crystal; symmetry; functional; result
hexagonal AlSe; P-6m2; r2SCAN+rVV10; minimum aluminum–selenium bond distance d_min 2.45 Å
tetragonal Pd14ZnBi; P4/mmm; DFT (r2SCAN); "dNN(Pd–Pd) 2.75 Å; minimum palladium–zinc bond distance d_min 2.75 Å; minimum palladium–bismuth bond distance d_min 2.80 Å"
trigonal CuNb2CS2; P3m1; DFT (r2SCAN); "minimum copper–sulfur bond distance d_min 2.18 Å; minimum niobium–carbon bond distance d_min 2.23 Å"
TaHTeSe; R3m; r2SCAN+rVV10; "minimum tantalum–hydrogen bond distance d_min 2.03 Å; minimum tantalum–selenium bond distance d_min 2.64 Å; minimum hydrogen–tellurium bond distance d_min 2.77 Å"
Mg3ZrCu4; R-3m; DFT (r2SCAN); "minimum magnesium–copper bond distance d_min 2.70 Å; minimum zirconium–copper bond distance d_min 2.71 Å"
triclinic Mg7(HAsO4)4(AsO4)2; P-1; DFT (r2SCAN); "minimum hydrogen–oxygen bond distance d_min 1.01 Å; minimum arsenic–oxygen bond distance d_min 1.66 Å; minimum magnesium–oxygen bond distance d_min 2.00 Å"
orthorhombic Ta4Mn3Fe; Pmmm; DFT (r2SCAN); "minimum tantalum–manganese bond distance d_min 2.63 Å; minimum tantalum–iron bond distance d_min 2.64 Å"
tetragonal RbTlIBr; P4/mmm; r2SCAN+rVV10; "minimum rubidium–bromine bond distance d_min 3.44 Å; minimum thallium–iodine bond distance d_min 3.44 Å"
cubic Y3InN; Pm-3m; DFT (r2SCAN); "minimum yttrium–nitrogen bond distance d_min 2.40 Å; minimum yttrium–indium bond distance d_min 3.40 Å"
Mg3Zn3In8; Immm; DFT (r2SCAN); "dNN(Zn–Zn) 2.59 Å; minimum zinc–indium bond distance d_min 2.87 Å; dNN(In–In) 2.97 Å; minimum magnesium–zinc bond distance d_min 2.99 Å; minimum magnesium–indium bond distance d_min 3.08 Å"
triclinic RuAs3; P-1; DFT (r2SCAN); "minimum ruthenium–arsenic bond distance d_min 2.40 Å; dNN(As–As) 2.41 Å"
Cs2LiAs; Cmcm; r2SCAN+rVV10; "minimum lithium–arsenic bond distance d_min 2.47 Å; dNN(Cs–Cs) 3.74 Å"
orthorhombic Na2CaGe; Pmmn; DFT (r2SCAN); "dNN(Na–Na) 2.91 Å; minimum calcium–germanium bond distance d_min 3.15 Å"
tetragonal ordered SrNi2Sn0.5Ge1.5; P-4m2; DFT (r2SCAN); "minimum nickel–germanium bond distance d_min 2.41 Å; minimum nickel–tin bond distance d_min 2.54 Å; minimum strontium–nickel bond distance d_min 3.21 Å"
BiPO4; Pmn21; DFT (r2SCAN); "minimum phosphorus–oxygen bond distance d_min 1.52 Å; minimum bismuth–oxygen bond distance d_min 2.27 Å"
orthorhombic Sc6Ir2In; Immm; DFT (r2SCAN); "minimum scandium–iridium bond distance d_min 2.59 Å; minimum iridium–indium bond distance d_min 2.99 Å; minimum scandium–indium bond distance d_min 2.99 Å"